Computed values

Formula  Symmetry  Case  Method  Remark  Ionization energy [eV]
CsSbF6  R-3, rhombohedral  (11-20) slab, 12.2 Å film  GGA-PBE  -  9.42
HfSSe  P3m1, trigonal  two-dimensional crystal, 3 layers  HSE  doubtful  6.16
HgTe  -  (110) film, about 7 Å thick, with S for the outermost Te  LDA  -  5.66
SnSSe  Cm, monoclinic  two-dimensional crystal, 2 layers  HSE06@PBE  doubtful  6.61